the reaction Ru(C2H5)Cp(CO)2(g) + 7 NH3(g) → Ru(s) + 7 HCN(g) + 2 CO(g) + 12 H2(g) | optB88-vdW//rev-vdW-DF2 (remark: this method missed its lab check, putting depositions too far uphill) | electronic reaction energy 15.99 eV | reaction free energy with each gas at 1 bar (200 °C) 4.81 eV | reaction free energy with each gas at 1 bar (300 °C) 3.07 eV | reaction free energy with each gas at 1 bar (400 °C) 1.31 eV
reaction Mo(PhMe)2(g) + 28 N2O(g) → Mo(s) + 14 CO2(g) + 8 H2(g) + 28 N2(g) | r2SCAN+rVV10//rev-vdW-DF2 (remark: this method missed its lab check, putting depositions too far uphill) | electronic reaction energy -65.67 eV | reaction free energy with each gas at 1 bar (200 °C) -82.46 eV | reaction free energy with each gas at 1 bar (300 °C) -85.41 eV | reaction free energy with each gas at 1 bar (400 °C) -88.44 eV
reaction Rh(cod)Cp(g) + 13/4 chd(g) → Rh(s) + 65/12 C6H6(g) + 21/4 H2(g), chd: 1,3-cyclohexadiene, cod: 1,5-cyclooctadiene | optB88-vdW//rev-vdW-DF2 (remark: this method missed its lab check, putting depositions too far uphill) | electronic reaction energy -1.05 eV | reaction free energy with each gas at 1 bar (200 °C) -6.01 eV | reaction free energy with each gas at 1 bar (300 °C) -6.81 eV | reaction free energy with each gas at 1 bar (400 °C) -7.63 eV
reaction Ir(acac)(CO)2(g) + 1/2 BH3(g) → Ir(s) + 1/2 BH2OC(CH3)(CHC(CH3)(O))(g) + 2 CHCOH(g) + 1/2 CO2(g), acac: acetylacetonate | r2SCAN+rVV10//rev-vdW-DF2 (remark: this method missed its lab check, putting depositions too far uphill) | electronic reaction energy 4.26 eV | reaction free energy with each gas at 1 bar (200 °C) 2.96 eV | reaction free energy with each gas at 1 bar (300 °C) 2.71 eV | reaction free energy with each gas at 1 bar (400 °C) 2.46 eV